First-principles data

Nd4ZnSe3 [I4/mmm], element: Zn by r2SCAN, harmonic => r2SCAN rms vibrational amplitude of Zn per Cartesian direction at 298 K 0.094 angstrom
Sr4AuZn3 [Pmm2] by r2SCAN, harmonic => r2SCAN rms vibrational amplitude of Zn per Cartesian direction at 298 K 0.138 angstrom
La2Ni2Zn [Immm] by r2SCAN+rVV10, harmonic => r2SCAN rms vibrational amplitude of Zn per Cartesian direction at 298 K 0.104 angstrom
Li4Zn3In [P-4m2] by r2SCAN, harmonic => r2SCAN rms vibrational amplitude of Zn per Cartesian direction at 298 K 0.111 angstrom
La3ZnSi2 [Pnma] by r2SCAN+rVV10, harmonic => r2SCAN rms vibrational amplitude of Zn per Cartesian direction at 298 K 0.106 angstrom
Rh4Zn3Sn [P4/mmm] by r2SCAN, harmonic => r2SCAN rms vibrational amplitude of Zn per Cartesian direction at 298 K 0.073 angstrom
Sr3Zn2Bi4 [C2/m] by r2SCAN+rVV10, harmonic => r2SCAN rms vibrational amplitude of Zn per Cartesian direction at 298 K 0.133 angstrom
HfPt4Zn3 [Pmma] by r2SCAN, harmonic => r2SCAN rms vibrational amplitude of Zn per Cartesian direction at 298 K 0.087 angstrom